Computed values

* sigma-5 (310)[001] symmetric tilt grain boundary in fcc Au with F impurity, solute concentration at the boundary of 1 atom/0.54 nm²: r²SCAN (remark: this method missed its lab check) solute segregation energy to the lowest-energy site from a substitutional site in bulk Au (negative if bound) -0.25 eV
* pseudomorphic Si0.5Ge0.5 on Si(001), Si atom (bonded to 1 H at 1.64 Å, 3 Si at 2.33 to 2.34 Å and 1 Ge at 2.56 Å; bonded to the added H; 0.4 Å into the Si0.5Ge0.5 from the interface) at interstitial H (charge -1; 0.5 Å into the Si from the interface) in a stack: PBEsol ΔSCF on HSE06 geometries (remark: atoms' shifts narrowly missed their lab check; one small model of the interface; the frozen core made Si's shifts 12% too large in test molecules) Si 2p BE shift vs. the same atom without the defect -0.40 eV, initial-state term of ΔE_B(Si 2p) relative to the same atom in the defect-free model -0.44 eV, final-state (screening) contribution to the Si 2p binding energy shift relative to the same atom in the defect-free structure 0.04 eV
* a-SiO2 (4.1 OH/nm²), band of the bend of OH bonded to Si (mixed with the motion of the slab's own bonds; the 3rd highest in wavenumber of 3 such; one mode per cell) at the reacting site before the step O-H* + O-Hf(OH)3* → (O)2Hf(OH)2* + H2O (earlier: HfCl4 binds at O-H and loses Cl as HCl, then H2O replaces the grafted group's Cl with OH, releasing HCl (three times)), A_cell = 1.5 nm²: r²SCAN+rVV10 (remark: not checked against measurements; one small patch, and a learned potential made the glass) infrared intensity per cell for polarization perpendicular to the surface 54 km/mol
* Al-site-doped AlSb (F-43m) with 5.4×10²⁰ Zn atoms per cm³ (3.12% of that sublattice), periodic impurity array (q = 0), undoped r2SCAN+rVV10 latt. params., w/o SOC: TASK on r²SCAN geometries (remark: not checked against measurements) VBM position above E_F in the charged, jellium-compensated undoped cell with the same hole count 0.181 eV
* amorphous InGaZn4O7 with an amorphous HfO2 overlayer, O atom (bonded to 1 In at 2.00 Å, 1 Hf at 2.00 Å and 1 Zn at 2.04 Å; bonded to the added In; 1.2 Å into the amorphous HfO2 from the interface) at In on Hf's site (charge -1; 0.6 Å into the amorphous HfO2 from the interface) in a stack: HSE06 ΔSCF (remark: atoms' shifts narrowly missed their lab check; one small model of the interface) ΔBE(O 1s) vs. the interior mean of defect-free amorphous HfO2 -0.84 eV
* Ge4Se3S (P-1, No. 2), H interstitial, alloy with ordered site occupancies: HSE (remark: a lower state may be missing) E(+1/-1) - E_VBM 0.94 eV, E_CBM - E(+1/-1) 0.53 eV
* amorphous phase of Ga2O3, reaction Ga-O + HCl → Ga-Cl + H-O of one molecule with one Ga-O bond, one site picked for a low TS, d(Ga–O) = 2.03 Å, CN(attacked Ga) = 5 O, CN(leaving O) = 4 Ga, ∠Ga–O–Ga = 92°, 94°, 138° to the bond: r²SCAN+rVV10 (remark: this method missed its lab check on reaction energies; a learned potential made the glass; other bonds change too; the search is unsure in glasses with a metal; the molecule splits at another bond first) energy of the product minus that of the free molecule plus the empty glass -0.22 eV
* a-Ga-Zn-O (cation ratio Ga:Zn = 1:1), Ga atom (with a share of the trapped electrons; neighbours O at 1.91, 1.91 and 1.94 Å; nearest metal Ga at 2.49 Å; 1.78 Å from the defect) at an O vacancy holding one H (charge -1; as H on metal; the missing O was bonded to 2 Ga and 1 Zn; nearest metals Ga at 1.2 Å, Ga at 1.8 Å, Zn at 2.1 Å, Ga at 3.4 Å and Ga at 3.7 Å): HSE06 ΔSCF on r²SCAN geometries (remark: not checked against measurements; a learned potential made the glass; metals trap two of the electrons; without the cell's charged background, about 0.2 eV higher per unit of positive charge) gallium 2p core-level binding energy minus its mean value in the film without defects -0.29 eV